Calculations on antifluorite potassium sulphide with LDA yield a vL (polycrystal) of 4.399 km s⁻¹, a vt (polycrystal) of 2.335 km s⁻¹ and a θD from the mean sound velocity of 247.0 K. Calculations on Pd2CuIn (space group #156) with PBEsol yield a direction-averaged ρλ of 10.78 10⁻¹⁶ Ω m², a resistivity–mean free path product in the basal plane of 9.409 10⁻¹⁶ Ω m², a bulk resistivity × MFP, c direction of 15.23 10⁻¹⁶ Ω m², an isotropic Poisson ratio (VRH) of 0.369, a vL (polycrystal) of 4.280 km s⁻¹ and a vt (polycrystal) of 1.952 km s⁻¹.